Computed values

compound & symmetry & method & remark & formation energy [eV per atom] \\
\hline
BaPt$_{2}$P$_{3}$ & No. 14 & GGA-PBEsol & - & -0.93 \\
CeGaO3 & Pnma & HSE & doubtful: it includes the strain energy of another functional's geometry & -2.94 \\
ordered CsKSn$_{0.5}$Ge$_{0.5}$F$_{6}$ & No. 5 & MS-B86bl & doubtful: it includes the strain energy of another functional's geometry & -2.62 \\
ordered CdSn$_{0.5}$Ge$_{0.5}$P$_{1.5}$As$_{0.5}$ & No. 1 & GGA-PBEsol & - & -0.08 \\
Hf$_{4}$NiAl & No. 124 & SOGGA & doubtful: it includes the strain energy of another functional's geometry & -0.28 \\
Zr3Co2Cu & P4/mmm & MACE-MPA-0 (machine-learned potential) & - & -0.23 \\
LaAuPt$_{2}$ & No. 63 & r²SCAN & - & -0.81 \\
Hf$_{2}$S$_{3}$ & No. 148 & SevenNet-0 (machine-learned potential) & - & -1.54 \\
Ga3Al2BAs6 & C2 & PET-MAD-S 1.6 (machine-learned potential) & - & -0.37 \\
CaY2Ru & P4/mmm & HSE & doubtful: it includes the strain energy of another functional's geometry & -0.30 \\
Zr12Ag2ZnGa & Fm-3 & PET-MAD-S 1.6 (machine-learned potential) & - & -0.11 \\
Li$_{2}$SrAg$_{2}$P$_{2}$ & No. 166 & PET-MAD-S 1.6 (machine-learned potential) & - & -0.73 \\